DFT results

| Compound | Space group | Case | Method | Remark | Result |
|---|---|---|---|---|---|
| amorphous SiO₂ with a surface OH concentration of 4.1 × 10¹⁴ cm⁻² | - | etch step (*O)3SiF + HCl(g) + H2O(g) → (*O)2SiClF + *OH + H2O(g) (HCl breaking the Si-O back bond, with H2O as the proton's relay), at the Si atom initially bonded to one F (1.58 Å) and three O (1.60, 1.61, 1.63 Å), 1.63 Å bond cleaved, 1.45 nm² surface cell | r2SCAN+rVV10 | this method missed its lab check on barriers; a lower path may exist; one patch of a glass that a learned potential made; one site of one small amorphous model; the reference surface relaxed to a lower form; the surface is metastable, as it has a lower form | activation barrier (from the adsorbed state) 1.15 eV; transition-state energy (relative to the separated reactants) 0.08 eV; reverse barrier (from the adsorbed products) 1.62 eV; overall barrier (largest rise from any state to a later one, desorption included) 1.15 eV |
| bare Ru(0001) | - | reaction Hf(NMe2)4 → C8H23HfN4* + H* (by C-H scission; Hf(NMe2)4 = tetrakis(dimethylamido)hafnium) at a full inhibitor layer of hexafluoroacetylacetone (enol) (bound by Hhfac → C5HO2F6* + ½ H2; 2.5 per nm²), less one molecule per cell,, 1.57 nm² cell, gas at 10 Pa | transition-state theory on rev-vdW-DF2//r2SCAN+rVV10 | not checked against measurements; with estimated vibrations | Arrhenius activation energy of the reaction from the adsorbed state (250 °C) 0.17 eV; log10 of the rate constant of the reaction from the adsorbed state in s⁻¹ (250 °C) 11.4; log10 of the reverse rate constant in s⁻¹ (250 °C) 8.1; log10 of the reaction probability per collision (250 °C) 0.0 |
| gas-phase reaction SbH3 + H2O → SbH2(OH) + H2 | - | - | transition-state theory on CCSD(T)//PBE0-D3(BJ) | not checked against measurements; the barrier from the reactants' complex may be much higher | log10 of the rate per molecule in s⁻¹ under 100 Pa of the co-reactant (200 °C) -16.9; log10 of the rate per molecule in s⁻¹ under 100 Pa of the co-reactant (300 °C) -13.3; log10 of the rate per molecule in s⁻¹ under 100 Pa of the co-reactant (400 °C) -10.8 |
| In-Ga-Zn oxide (amorphous, 5:1:6 metal atomic ratio) | - | In atom (neighbours O at 2.08, 2.11, 2.12, 2.23 and 2.23 Å; nearest metal Zn at 2.92 Å; 4.81 Å from the defect) at an O vacancy (charge +1; the missing O was bonded to 2 In, 1 Ga and 1 Zn; nearest metals Ga at 1.8 Å, In at 2.0 Å, Zn at 2.4 Å, In at 2.7 Å and In at 3.6 Å) | HSE06 on r2SCAN geometries | a learned potential made the glass; this form is never the stable one in HSE06 | net s spin on the atom (in its PAW sphere) 0.002 electrons; net p spin on the atom (in its PAW sphere) 0.002 electrons; net d spin on the atom (in its PAW sphere) 0.001 electrons |
| the reaction N2H4* → NH2NH* + H* on Mo(110) precovered with 12.5 NH per nm² | - | 1.12 nm² cell | r2SCAN+rVV10//rev-vdW-DF2 | the same calculation in rev-vdW-DF2 missed its lab check on clean surfaces' barriers; the barrier may be too high, as the path starts above the reactants' lowest state | activation barrier from the adsorbed reactant 1.07 eV; reverse activation barrier from the separately adsorbed products 1.60 eV; energy of the transition state less that on the clean surface, both relative to the gas 1.47 eV |
| P on the Ni sublattice at the Σ5 (210)[001] symmetric tilt GB of NiSi₂ with the fluorite structure | - | Γ = 1/1.30 atoms/nm² | r2SCAN meta-GGA | not checked against measurements; a lower, rearranged form isn't counted | segregation energy from a substitutional site in bulk NiSi2 (negative if bound) (most stable site) -1.65 eV |
| SiH₄* → SiH₃* + H* on the Si-terminated NbSi₂(101̄2) surface | - | - | RPBE//rev-vdW-DF2 | not checked against measurements | reaction energy (each species adsorbed separately) -0.50 eV |
| hexagonal AlN | P6₃mc, No. 186 | hexagonal wurtzite, shear plane (101̄0), shear direction [1̄21̄0], cell otherwise free to deform | GGA-PBEsol | the same calculation in r2SCAN missed its lab check | ideal shear strength (first peak of the true stress) 16.8 GPa |